First-principles data

According to DFT-PBEsol, the band of the scissor of NH2 bonded to two Si (one mode per cell) at the reacting site after the step N-MoF5* + NH3 → N-MoF4(NH2)* + HF (earlier: MoF6 binds at N-H and loses F as HF; one surface proton had also moved) on β-Si3N4(0001) with 6.0 NH2 and 6.0 NH per nm² (1.5 nm² cell) (remark: not checked against measurements; the product may have lower forms) has an IR intensity per cell with the field normal to the surface of 10 km/mol.

At the RPBE level, a Si dangling bond (back-bonded to two Ge and one O) near the HfO₂/SiO₂/Si₀.₇₅Ge₀.₂₅(001) interface with Si₀.₇₅Ge₀.₂₅ strained to Si (0.4 Å into the Si0.75Ge0.25 from interface 4, the lower (001) face of Si0.75Ge0.25 against SiO2, total charge 0, reaction: Si-H + H′2 → Si-H′ + HH′) (remark: one path at one site in one model; the reactants have a lower arrangement; the same calculation in HSE06 missed its lab check) shows a barrier for the forward reaction of 1.61 eV and a reaction energy of -0.71 eV.